First-principles data

compound, symmetry, case, theory, DOS near E_F (about ±0.4 eV) [states/eV per atom]
IrPt7, Fm-3m, "neutral Pt vacancy (next to 2 Ir and 10 Pt), 32-atom cell", r²SCAN+SOC, 1.300
ScHf4N5, "R-3m, #166", "neutral Hf monovacancy (V_Hf) (site 1 of 2), 30-atom simulation cell", r²SCAN+D3(BJ)-ATM+SOC, 0.225